PBE run on Sr2Ge (No. 136) finished: formation energy from the elements = -0.41 eV/atom
r2SCAN run on NaIrAsO6 (No. 149) finished: maximum local magnetic moment = 1.01 μB, saturation magnetisation μ_0M_s = 0.00 T, energy of the lowest non-ferromagnetic order relative to the ferromagnetic state = -85 meV per magnetic atom
r²SCAN+U run on Li2NiTiO4 (Imma) finished: ρ = 4.31 g cm⁻³, decomposition energy ΔEd (compound minus competing phases) = 48 meV/atom
r²SCAN+D4 run on HfONH (I4/m) finished: theoretical band gap = 3.32 eV
r²SCAN+rVV10 run on CaFe2O4-type BaLa2O4 finished: ρ = 6.45 g cm⁻³, decomposition energy ΔEd (compound minus competing phases) = -12 meV/atom, energy of cohesion = 6.65 eV/atom
PBE run on Mn2OS (No. 115) finished: ρ = 4.21 g cm⁻³, decomposition energy ΔEd (compound minus competing phases) = 2 meV/atom, energy of cohesion = 4.51 eV/atom
HSEsol run on NaMgAs (P4/nmm) finished: formation energy from the elements = -0.74 eV/atom
r2SCAN run on CaNi4P3 (No. 123) finished: formation energy from the elements = -0.76 eV/atom
r2SCAN run on LiLaO2 (No. 14) finished: shear modulus μ = 52.5 GPa, E-modulus = 136 GPa
r2SCAN run on MnNiBi (No. 216) finished: theoretical band gap = 0.00 eV
HSE06 run on α-MoCl3 (C2/m) finished: theoretical direct band gap = 3.34 eV
r2SCAN run on LiYGe (P-62m), no spin finished: formation energy from the elements = -0.82 eV/atom